Calculations on β-Ga2O3 (C2/m) with Ta on 4.17% of the Ga sites (1.6×10²¹ cm⁻³) (periodic array of neutral dopants, site beside 6 O, at the undoped r2SCAN lattice, site symmetry m, no spin-orbit coupling) with TASK on r2SCAN geometries (remark: not checked against measurements; dopant states pin the Fermi level, so the carrier count is an estimate) yield an electron–dopant scattering potential (rms matrix element × cell volume) for states 0.67 Å⁻¹ apart and 1.21 eV from the band edge of 26 eV Å³.
Calculations on InSb (F-43m) with Sn replacing 3.12% of the In atoms (4.5×10²⁰ cm⁻³) (periodically repeated neutral impurity, at the pure host's r2SCAN+rVV10 lattice constants, SOC not included) with TASK on r2SCAN geometries (remark: not checked against measurements) yield an electron–dopant scattering potential (rms matrix element × cell volume) for states 0.83 Å⁻¹ apart and 0.74 eV from the band edge of 220 eV Å³.
With HSE06 on r2SCAN geometries, we obtain for anatase TiO2 (I41/amd) with H on 3.12% of the O sites (1.8×10²¹ cm⁻³) (periodic array of neutral dopants, at the undoped r2SCAN lattice, no spin-orbit coupling) (remark: not checked against measurements) an electron–dopant scattering potential (rms matrix element × cell volume) for states 0.66 Å⁻¹ apart and 0.12 eV from the band edge of 10 eV Å³.
Calculations on 2H-MoS2 (P63/mmc) with I on 2.08% of the S sites (7.7×10²⁰ cm⁻³) (bulk layered crystal, periodic array of neutral dopants, at the undoped r2SCAN+rVV10 lattice, no spin-orbit coupling) with r2SCAN on r2SCAN+rVV10 geometries (remark: not checked against measurements; its carriers are neither clearly free nor bound) yield an electron–dopant scattering potential (rms matrix element × cell volume) for states 1.32 Å⁻¹ apart and 0.00 eV from the band edge of 10 eV Å³.